When In₃AsS₃ [#8] (uniaxial strain ε = +4.5% along [001]) is calculated with HSE06, the longest distance from In to its first shell of neighbours is 2.645 Å and the mean transverse strain is -0.805 %.
We ran r2SCAN on SrIn2O4 [Pnma] and found that its longest distance from In to its first shell of neighbours is 2.247 Å.
When Y₂ScInN₄ [#47] (under 2.5 GPa) is calculated with r2SCAN, the longest distance from In to its first shell of neighbours is 2.437 Å and the change in volume is -1.352 %.
We ran r2SCAN on K₄InI₃Br₂ [#12] (uniaxial strain ε = +3% along [010]) and found that its longest distance from In to its first shell of neighbours is 3.555 Å and its mean transverse strain is -0.314 %.
We ran r2SCAN on RhIn₂ [#36] (uniaxial strain ε = -3% along [001]) and found that its longest distance from In to its first shell of neighbours is 2.714 Å and its mean transverse strain is 1.264 %.
We ran r2SCAN on In4PAsSb2 [Pmm2] (at 6 GPa) and found that its longest distance from In to its first shell of neighbours is 2.719 Å and its change in volume is -8.864 %.
When KInS [#11] ((001) biaxial strain, ε = +3%) is calculated with r2SCAN, the longest distance from In to its first shell of neighbours is 2.915 Å and the strain normal to the (001) plane is -1.887 %.
We ran r2SCAN on InGa₃N₄ [#38] and found that its longest distance from In to its first shell of neighbours is 2.119 Å.
We ran r2SCAN on In₃Se₂S₂ [#12] ((001) biaxial strain, ε = -1.5%) and found that its longest distance from In to its first shell of neighbours is 2.829 Å and its strain normal to the (001) plane is 1.059 %.
When InAl₃N₃As [#6] (under 8 GPa) is calculated with r2SCAN, the longest distance from In to its first shell of neighbours is 2.479 Å and the change in volume is -5.059 %.
When Cu₂In [#63] is calculated with r2SCAN, the longest distance from In to its first shell of neighbours is 3.427 Å.
When InB₃Sb₂As₂ [#38] ((001) biaxial strain, ε = -1.5%) is calculated with r2SCAN, the longest distance from In to its first shell of neighbours is 2.648 Å and the strain normal to the (001) plane is 1.076 %.